r2SCAN meta-GGA gives Si substituting for C in Cr23C6 (space group Fm-3m) (1 in 6) a substitution energy of 1.85 eV.
SevenNet-l3i5 (machine-learned potential) gives Sr_La in orthorhombic ScLaC (space group Pmmn) (substitution level 1/12) (remark: doubtful: it relaxed to a cell whose proportions differ from the given one's by over 8%) a substitution energy of 0.26 eV.
DFT (PBEsol) gives Pt_Pd in MoSi2-type PdTi2 (substitution level 1/9) a substitution energy of -0.82 eV.
r2SCAN+rVV10 gives Mo_W (next to 2 S and 4 Se) in triclinic ReW3SSe7 (space group P1) (substitution level 1/6) (remark: doubtful: the cells may differ in a second way, such as a distortion that only some of them made, so their differences needn't come from the stated change) a substitution energy of -0.53 eV.
PET-MAD-S 1.6 (machine-learned potential) gives Ta_Hf (site 2 of 2) in rhombohedral HfAs (space group R3m) (substitution level 1/14) a substitution energy of 1.41 eV.
rev-vdW-DF2 predicts that Sr_K in trigonal ScK2CsP2O8 (space group P-3m1) (substitution level 1/4) (remark: doubtful: it includes the strain energy of another functional's geometry) has a substitution energy of 0.75 eV.
PET-OMat-S (machine-learned potential) gives Ir substituting for Rh in TaNbMoRh (space group F-43m) (1 in 8) a substitution energy of -0.34 eV.
r2SCAN meta-GGA gives Au_Pt (9-fold site) in monoclinic NiPt2HfSi4 (space group Pm) (substitution level 1/8) a substitution energy of 1.56 eV.
HSE06 hybrid DFT predicts that C_Ge (site 6 of 8) in monoclinic Ge4Si3 (space group Cm) (substitution level 1/24) (remark: doubtful: it includes the strain energy of another functional's geometry) has a substitution energy of 1.95 eV.
r2SCAN+D3(BJ)-ATM predicts that C_N (next to 3 Hf, 1 Sc and 2 Zr) in monoclinic ZrHf2ScN4 (space group P2/m) (substitution level 1/16) has a substitution energy of 1.52 eV.
DFT (PBEsol) gives P_O (next to 3 Sn) in monoclinic Sn3Mn2O8 (space group C2/m) (substitution level 1/16) a substitution energy of 3.81 eV.
DFT (PBEsol) gives Si_B in rhombohedral Sr3B2O6 (space group R-3c) (substitution level 1/8) a substitution energy of 2.04 eV.
DFT-LDA gives Zn_Al in orthorhombic Al2GaBP4 (space group Amm2) (substitution level 1/8) (remark: doubtful: it includes the strain energy of another functional's geometry) a substitution energy of 1.20 eV.
PET-MAD-S 1.6 (machine-learned potential) predicts that I_Te (site 1 of 4) in trigonal Ta2ZrHfTe8 (space group P-3m1) (substitution level 1/24) (remark: doubtful: it includes the strain energy of another functional's geometry) has a substitution energy of -0.54 eV.
r2SCAN+rVV10 gives Co substituting for Rh (site 1 of 2) in Ca2Rh4NiB4 (space group Fmmm) (1 in 12) (remark: doubtful: it includes the strain energy of another functional's geometry) a substitution energy of 1.06 eV.
r2SCAN meta-GGA predicts that Re_Nb in D022 Al3Nb (substitution level 1/9) has a substitution energy of 1.48 eV.